- amorphous multicomponent oxide with In, Ga and Zn cations in a mole ratio of 1:1:2, O atom (bonded to 1 In and 2 Zn; 3.54 Å from the defect) at interstitial H (charge -1; as a hydroxyl; nearest metals Ga at 2.3 Å, Zn at 2.5 Å, Ga at 2.5 Å, Ga at 2.8 Å and Zn at 3.0 Å): HSE06 on r²SCAN geometries (remark: such values missed their lab check; a learned potential made the glass; metals trap two of the electrons, and in HSE06 such forms are almost never as stable as charge +1; includes a lasting rearrangement of the glass) NQCC C_Q for ¹⁷O 4.37 MHz
- amorphous ternary oxide containing indium and zinc in a mole ratio of 1 to 5, O atom (bonded to 1 In and 3 Zn; 3.60 Å from the defect) at interstitial H (charge +1; as a hydroxyl; nearest metals Zn at 2.2 Å, Zn at 2.3 Å, Zn at 2.5 Å, Zn at 2.8 Å and Zn at 2.9 Å): HSE06 on r²SCAN geometries (remark: such values missed their lab check; a learned potential made the glass) NQCC C_Q for ¹⁷O 1.70 MHz
- solid Cr(C10H12O)(CO)3 (C10H12O has SMILES OC1CCCc2ccccc21), molecular solid crystallizing in P21/c, primitive cell containing 8 formula units: rev-vdW-DF2 D_calc 1.628 g/cc, unique-axis lattice constant 7.732 Å
- bare anatase TiO2(101), reaction SiH3* → SiH2* + H* (further dissociation; following SiH3(NiPr2) → SiH3* + NiPr2*; the grafted Si is bonded to one O of the surface), 1.16 nm² cell: transition-state theory on ωB97M-V//r²SCAN+rVV10 (remark: not checked against measurements) log10 of k in 1/s for the activated step at a temperature of 100 °C 0.6, log10 of k in 1/s for the activated step at a temperature of 200 °C 3.1, log10 of k in 1/s for the activated step at a temperature of 300 °C 4.7, log10 of k in 1/s for the activated step at a temperature of 400 °C 5.8
- manganese cluster (n = 4) on a bare GaAs(110) substrate, best structure from the search, no reaction with the substrate: rev-vdW-DF2 (remark: the same calculation in r2SCAN+rVV10 missed its lab check; an atom lies within the surface; rests on an intact structure that is metastable against reacting with the surface; the flat form isn't level) cluster binding energy per atom vs. separated adatoms on the surface (positive = bound) 0.43 eV, cohesive energy per atom of the adsorbed cluster, including its bonding to the surface, vs. free atoms (positive = bound) 2.58 eV, E_2 + E_2 − E_N (adsorbed clusters, N the total number of atoms) 0.64 eV
- amorphous ternary oxide containing indium and gallium in a mole ratio of 1 to 5, Ga atom (bonded to 5 O at 1.92 to 2.03 Å), non-defective cell, melt-quench realization 6: r2SCAN (remark: such values missed their lab check; a learned potential made the glass; the sign means little, as η is near 1) nuclear quadrupole coupling constant C_Q of ⁷¹Ga 16.7 MHz, EFG tensor asymmetry 0.93
- amorphous multicomponent oxide with In, Ga and Zn cations in a mole ratio of 4:1:1, O atom (neighbours In at 2.19 Å (which has 5 O), In at 2.25 Å (5 O), In at 2.29 Å (5 O), In at 2.32 Å (6 O); 1.68 Å from the defect) at an O vacancy (charge +2; the missing O was bonded to 4 In; nearest metals In at 2.0 Å, In at 2.3 Å, In at 2.5 Å, In at 2.6 Å and In at 3.1 Å): LAK on r²SCAN geometries (remark: such values missed their lab check; a learned potential made the glass; includes a lasting rearrangement of the glass) NQCC C_Q for ¹⁷O -0.89 MHz, EFG tensor asymmetry 0.68
- the gas-phase dissociative electron attachment e⁻ + SeCl(OSiMe3) → Se(OSiMe3)⁻ + Cl: PBE0-D3(BJ)//ωB97X-D3(BJ) (remark: not checked against measurements) E_th (thermochemical, 0 K) 0.76 eV
- MgZn7Se8 (space group F-43m, No. 216), As substitutional on Zn, ordered compound, not a random alloy, Wyckoff site 4b, 4 × Se at d_avg = 2.47 Å: HSE06 (remark: a charge may not be stable; the host's gap may be too narrow) E(2+/1+) - E_VBM 0.19 eV, E_CBM - E(2+/1+) 2.30 eV
- amorphous ternary oxide containing indium and zinc in a mole ratio of 5 to 1, In atom (bonded to 6 O; 3.89 Å from the defect) at an O vacancy holding one H (charge -1; as H on metal; the missing O was bonded to 3 In; nearest metals In at 1.7 Å, In at 1.9 Å, In at 2.3 Å, Zn at 3.0 Å and In at 3.8 Å): HSE06 on r²SCAN geometries (remark: such values missed their lab check, which had only other elements; a learned potential made the glass; it may ionize in a larger cell; metals trap two of the electrons, and in HSE06 such forms are almost never as stable as charge +1) QCC C_Q for In-115 335 MHz
- amorphous multicomponent oxide with In, Ga and Zn cations in a mole ratio of 1:2:1, O atom (bonded to 1 Ga and 2 Zn; 2.92 Å from the defect) at an O vacancy with one H 3.5 Å away (charge -1; as H on metal; the missing O was bonded to 1 In and 2 Ga; the metals nearest to the vacant site are In at 1.5 Å, Ga at 1.7 Å, In at 2.6 Å, Ga at 2.9 Å and Ga at 3.2 Å): HSE06 on r²SCAN geometries (remark: such values missed their lab check; a learned potential made the glass; metals trap two of the electrons, and in HSE06 such forms are almost never as stable as charge +1; the sign means little, as η is near 1) NQCC C_Q for ¹⁷O -4.25 MHz
- α-quartz SiO2(0001) with a geminal silanol surface concentration of 9.7 × 10¹⁴ cm⁻², In atom (in C2H6In; bonded to 2 C, and to 2 O of the surface) of the adsorbed product of the step O-H* + InMe3 → O-InMe2* + CH4, surface coverage 0.70 nm⁻²: r²SCAN on r²SCAN+rVV10 geometries (remark: the product may have lower forms) Bader atomic charge q(In) in the electronic ground state 1.41 e, net Bader charge of the core-ionized indium atom, core-hole charge included 1.83 e, number of electrons gained by the adsorbate on core-hole formation from Bader analysis, which overestimates the charge transfer 0.18